At the HISS + one-dimensional multiphonon theory with HSE06 coupling level, an Al vacancy defect in zinc-blende AlAs (F-43m) (spin-polarized, total moment 2 μB at charge state -1 and 1 μB at charge state -2) (remark: the spin is unsure; from an extrapolated curve; other routes probably dominate; such values missed their lab check badly, and real capture can be far faster) shows a direct multiphonon-emission cross section for valence-band hole capture at 300 K, q = -2 of 1.1e-24 cm².